Crystal  Space group  System  Theory  Remark  Result  expt.
GeBi2Sb2S7  P-3m1  -  rVV10  doubtful  hole conductivity effective mass (directional harmonic mean) 0.405 m_0  -
VCuO2  P63/mmc  -  GGA-PBEsol  -  total magnetic moment per atom 0.08 μB/atom  -
Pt4NiAl2Si3  Amm2  -  r²SCAN  doubtful  DOS within ~0.2 eV of E_F 0.281 states/eV per atom  -
LaCo  P63/mmc  +1% biaxial strain in the (0001) plane  PBEsol+DMFT  -  calculated VBM–CBM gap 0.00 eV  -
ZnAlSbSe  R3m  -  GGA-PBEsol  -  density ρ 4.687 g cm⁻³; mean nearest-neighbour (NN) spacing 2.508 Å; lattice parameter a 4.209 Å; c-axis lattice parameter 20.31 Å; average nearest-neighbor distance at the 4-coordinate Zn site 2.564 Å  -
ordered Mg0.5Zn0.5SnP2O8  C2/m  -  GGA-PBEsol  -  m_e* 0.48 m_0  -
USiS  P4/nmm  -  GGA-PBEsol  -  enthalpy of formation -0.98 eV per atom  -
K3TaSe3Te  Cmc21  -  PET-OMat-S (machine-learned potential)  -  enthalpy of formation -1.05 eV per atom  -
ordered Sr0.5Ca0.5Mn4As2  P2/m  -  HSE  doubtful: the result may owe much to the strain of another method's geometry  total magnetic moment per atom 2.34 μB/atom  -
TiPt3Au2  Cmmm  -  EAM (force field)  -  atomic volume 16.1 Å^3/atom  -
LaYAsSb  R3m  -  GGA-PBEsol  -  stiffness matrix element C13 52.39 GPa; stiffness matrix element C33 103.3 GPa; stiffness matrix element C44 57.58 GPa; ν_H 0.262; speed of sound (longitudinal, polycrystalline) 4.394 km/s; transverse sound velocity v_t of the polycrystalline aggregate 2.494 km/s  -
ordered CuIn0.5Al0.5O2  P2/m  -  r²SCAN  -  m_e* 0.57 m_0  -
Mn2HfTeO8  Cmmm  spins ferromagnetic  HSE  -  maximum atom-resolved spin moment 3.316 Bohr magnetons  -
La2FeTe  R-3m  -  HSE  -  transverse sound velocity v_t of the polycrystalline aggregate 1.816 km/s; Debye temperature Θ_D from the average sound velocity 189.9 K  -
B2 plutonium monoselenide  -  -  HSEsol  -  maximum atom-resolved spin moment 5.690 Bohr magnetons  -
SrPtGa2Sn  I4mm  at 10 GPa  AM05  -  DOS within ~0.2 eV of E_F 0.358 states/eV per atom  -
diiron boride (Fe2B)  I4/mcm  under biaxial strain of -2.4% in the (001) plane  PBEsol+DMFT  -  largest persistent d-electron local moment in the paramagnet 0.734 Bohr magnetons; largest equal-time local magnetic moment of any d shell 1.877 Bohr magnetons; effective mass enhancement 1.894  -
ZnAs2Te  R3m  -  LDA  -  atomic volume 24.6 Å^3/atom  -
ordered Ir2Si0.5Ge0.5  Pmn21  at the lattice parameters of Co4SiGe  AM05  -  DOS within ~0.4 eV of E_F 0.356 states/eV per atom  -
MgLa2Cu3Al4  P-4m2  under biaxial strain of -3.6% in the (100) plane  r²SCAN  -  DOS within ~0.2 eV of E_F 0.580 states/eV per atom; E_strain 24.76 meV atom⁻¹; average in-plane normal stress (+ tensile, − compressive) -6.053 GPa  -
nickel tungstate (NiWO4)  P2/c  up-down-up-down spin configuration  GW (G0W0 from r2SCAN)  -  calculated VBM–CBM gap 3.11 eV  NiWO4 (wolframite, P2/c): band gap 2.97 eV
Hf6CSb  R-3  -  GGA-PBEsol  -  atomic volume 19.5 Å^3/atom  -
Sc3CoIn  P63/mmc  -  MACE-MPA-0 (machine-learned potential)  -  atomic volume 20.9 Å^3/atom  -
K2TiWN4  I-4  -  WC  -  atomic volume 17.3 Å^3/atom  -